Simulation summary

| Crystal | Space group | Functional | Remark | Result |
|---|---|---|---|---|
| Cu3O6V | Cmc21 | r²SCAN and HSE06 | signs depend on the cell's orientation | piezoelectric stress coefficient (e15) -0.06 C/m²; piezoelectric stress coefficient (e24) -0.10 C/m²; piezoelectric stress coefficient (e31) 0.68 C/m²; piezoelectric stress coefficient (e32) -0.04 C/m²; piezoelectric stress coefficient (e33) -0.19 C/m² |
| demartinite (potassium hexafluorosilicate) | - | r²SCAN | signs depend on the cell's orientation | piezoelectric stress coefficient (e15) 0.01 C/m²; piezoelectric stress coefficient (e31) 0.08 C/m²; piezoelectric stress coefficient (e33) 0.01 C/m² |
| FeMg2O6Te | P1 | r²SCAN+U and HSE06 | signs depend on the cell's orientation | piezoelectric stress coefficient (e31) -0.22 C/m²; piezoelectric stress coefficient (e32) -0.02 C/m²; piezoelectric stress coefficient (e33) -0.03 C/m²; piezoelectric stress coefficient (e34) -0.10 C/m²; piezoelectric stress coefficient (e35) -0.08 C/m²; piezoelectric stress coefficient (e36) 0.10 C/m² |
| PKU-5 (Al4B6O15) | - | r²SCAN | signs depend on the cell's orientation | piezoelectric stress coefficient (e11) 0.02 C/m²; piezoelectric stress coefficient (e14) 0.02 C/m²; piezoelectric stress coefficient (e15) -0.01 C/m²; piezoelectric stress coefficient (e22) -0.15 C/m²; piezoelectric stress coefficient (e31) -0.04 C/m²; piezoelectric stress coefficient (e33) 0.06 C/m² |